Computed values

Compound, Space group, Case, Theory, Remark, Average outward displacement of the defect's nearest neighbors [Å], Largest displacement magnitude among host-lattice atoms [Å]
triclinic NaBH₈O₇, "P-1, #2", "V_H[0] defect (site 2 of 8), supercell of 34 atoms", PBE+D3(BJ), -, -0.273, 0.565
monoclinic Al₂In₃P₂As₃, "Cm, #8", "Al_P[0] defect (site 2 of 2), supercell of 30 atoms", r2SCAN, -, 0.081, 0.200
trigonal Al₆PAs₂Sb₃, "P3m1, #156", "Sb_Al[0] defect (site 4 of 6), supercell of 48 atoms", PBEsol, -, 0.219, 0.252
trigonal GaAgO₂, "P3m1, #156", "V_Ag[0] defect, supercell of 36 atoms", LDA, -, -0.054, 0.130
orthorhombic BaSi₆N₈O, "Imm2, #44", "V_Si[0] defect (next to 4 N), supercell of 32 atoms", r2SCAN, -, 0.151, 0.436
trigonal GeBi₄Te₇, "P-3m1, #164", "Ge_Bi[0] defect (site 1 of 2), supercell of 36 atoms", r²SCAN+rVV10, -, -0.120, 0.181
MgScAlO4, R3m, "neutral Al vacancy, 28-atom cell", PBE, -, 0.204, 0.481
triclinic Ti₄Hf₂C₃N₃, "P1, #1", "Ti_Hf[0] defect (next to 4 C and 2 N), supercell of 24 atoms", r2SCAN, -, -0.041, 0.047
orthorhombic NaSbSeTe, "Pmn2₁, #31", "V_Na[0] defect, supercell of 32 atoms", PBE+D3(BJ), -, 0.006, 0.086
monoclinic InAlSc₆N₈, "P2/m, #10", "V_Sc[0] defect (site 1 of 4), supercell of 32 atoms", PBE, -, 0.132, 0.134
orthorhombic Mo₂TiWTe₈, "Pmm2, #25", "Ti_Mo[0] defect (site 1 of 2), supercell of 24 atoms", rev-vdW-DF2, -, 0.010, 0.103
cubic MnTiBa₂O₆, "Fm-3m, #225", "V_O[0] defect, supercell of 30 atoms", PBEsol, not the ground state, 0.106, 0.167
hexagonal InS, "P-6m2, #187", "V_In[0] defect (site 1 of 2), +3% biaxial strain in the (0001) plane, 32-atom supercell", PBE+D3(BJ), -, 0.030, 0.829
Nb3Ga2, P4/mbm, "neutral Nb vacancy (4-fold site), 30-atom cell", r2SCAN, -, -0.113, 0.118
Heusler AlRu₂Nb, -, "Al_Ru[0] defect, supercell of 32 atoms", r2SCAN, -, 0.037, 0.043
monoclinic ordered Ga₀.₄Al₀.₆P, "Cm, #8", "V_Ga[0] defect (site 1 of 2), supercell of 30 atoms", r2SCAN, -, -0.004, 0.038
hexagonal AuScGe, "P6₃mc, #186", "V_Ge[0] defect, supercell of 36 atoms", PBE, -, -0.103, 0.258
monoclinic Ga₅PAs₂Sb₂, "Cm, #8", "As_Ga[0] defect (site 3 of 5), supercell of 30 atoms", PBEsol, -, 0.109, 0.283
monoclinic ordered Ge₀.₃₁₂₅Si₀.₆₈₇₅, "Pm, #6", "V_Ge[0] defect (site 4 of 5), supercell of 32 atoms", PBE, "doubtful: the cell, or its vacuum, may be too small for this result", 0.192, 0.831
Sc2GaAlO6, R3, "neutral O vacancy (site 2 of 2), 40-atom cell", PBEsol, -, -0.066, 0.551
monoclinic CrVTi₄C₄, "C2/m, #12", "v_Ti[0] defect (site 1 of 2), supercell of 30 atoms", LDA, -, -0.030, 0.071
monoclinic ordered Ge₀.₄Si₀.₆, "Cm, #8", "V_Si[0] defect (site 1 of 6), supercell of 30 atoms", PBE, -, -0.285, 0.512
zinc-blende CdO, -, "V_O[0] defect, supercell of 32 atoms", r2SCAN, -, -0.245, 0.245
trigonal Cd₃SeTe₂, "P3m1, #156", "V_Te[0] defect (site 2 of 4), supercell of 36 atoms", PBEsol, -, -0.434, 0.887